Computed values

model SiOCH: methylated a-SiO2, 2.8 Si-CH3 nm⁻², 1.4 OH nm⁻², (1,3-cyclohexadiene)(p-cymene)ruthenium adsorbed, simulation cell cross-section 1.45 nm² by r2SCAN+rVV10 (remark: one patch of a glass that a learned potential made; the slab may have a lower form) => minimum interatomic distance between Ru of the adsorbed molecule and H of the substrate surface 2.81 Å, total Bader charge of the adsorbed molecule 0.04 e